HISS+SOC run on rhombohedral NaLiSn₂I₆ [R3, no. 146] finished: c33 = 12.57 GPa, c44 = 5.05 GPa, Poisson's ratio ν_H in the Hill approximation = 0.289, longitudinal wave speed c_L in a polycrystal = 1.785 km s⁻¹, polycrystalline shear wave velocity = 0.973 km s⁻¹, Debye temperature Θ_D from the average sound velocity = 94.56 K
GGA-PBEsol run on tetragonal Ti₂Cu₃Ga [P4/mmm, no. 123] finished: c33 = 166.8 GPa, c44 = 53.18 GPa, largest atomic spin magnetic moment = 0.266 μB, Poisson's ratio ν_H in the Hill approximation = 0.403
HSE run on tetragonal Mg₃ZnAg₂ [P4/mmm, no. 123] finished: c33 = 85.64 GPa, c44 = 53.05 GPa, Poisson's ratio ν_H in the Hill approximation = 0.306
GGA-PBEsol run on tetragonal AlNiP [I4/mmm, no. 139] finished: c33 = 299.9 GPa, c44 = 8.10 GPa, polarization-averaged intraband plasma energy = 5.269 eV, ω_p (basal plane) = 5.623 eV, Drude ħω_p (c-axis component) = 4.477 eV, direction-averaged ρλ = 11.38 10⁻¹⁶ Ω m²
GGA-PBEsol run on rhombohedral CGeSi₈ [R3m, no. 160] finished: c33 = 224.0 GPa, c44 = 55.32 GPa, Poisson's ratio ν_H in the Hill approximation = 0.255, empirically estimated Vickers hardness = 8.534 GPa, longitudinal wave speed c_L in a polycrystal = 7.818 km s⁻¹, polycrystalline shear wave velocity = 4.485 km s⁻¹
HSE06+D3(BJ) run on trigonal NbWSSe₃ [P3m1, no. 156] finished: c33 = 90.45 GPa, c44 = 22.20 GPa, Poisson's ratio ν_H in the Hill approximation = 0.228
GGA-PBEsol run on tetragonal TiV₃Ru₄ [P4/mmm, no. 123] finished: c33 = 391.5 GPa, c44 = 105.9 GPa, Poisson's ratio ν_H in the Hill approximation = 0.330, longitudinal wave speed c_L in a polycrystal = 6.524 km s⁻¹, polycrystalline shear wave velocity = 3.290 km s⁻¹, Debye temperature Θ_D from the average sound velocity = 462.9 K
GGA-PBEsol run on rhombohedral PdPtCl₆ [R3̄, no. 148] finished: c33 = 86.47 GPa, c44 = 5.33 GPa, Poisson's ratio ν_H in the Hill approximation = 0.407, longitudinal wave speed c_L in a polycrystal = 3.092 km s⁻¹, polycrystalline shear wave velocity = 1.224 km s⁻¹, Debye temperature Θ_D from the average sound velocity = 150.4 K
HSE run on CaCdBi [I4/mmm] finished: c33 = 76.73 GPa, c44 = 7.19 GPa, Poisson's ratio ν_H in the Hill approximation = 0.321
GGA-PBEsol run on trigonal Ti₃NbGa₂N₂ [P3m1, no. 156] finished: c33 = 302.4 GPa, c44 = 130.7 GPa, Poisson's ratio ν_H in the Hill approximation = 0.239, longitudinal wave speed c_L in a polycrystal = 7.096 km s⁻¹, polycrystalline shear wave velocity = 4.155 km s⁻¹, Debye temperature Θ_D from the average sound velocity = 584.1 K
GGA-PBEsol run on K2BaMo2O8 [R-3m] finished: c33 = 84.62 GPa, c44 = 12.15 GPa, Poisson's ratio ν_H in the Hill approximation = 0.333, longitudinal wave speed c_L in a polycrystal = 3.728 km s⁻¹, polycrystalline shear wave velocity = 1.867 km s⁻¹, Debye temperature Θ_D from the average sound velocity = 243.0 K
rev-vdW-DF2 run on trigonal HgSiSbH [P3m1, no. 156] finished: c33 = 11.56 GPa, c44 = 4.08 GPa, Poisson's ratio ν_H in the Hill approximation = 0.242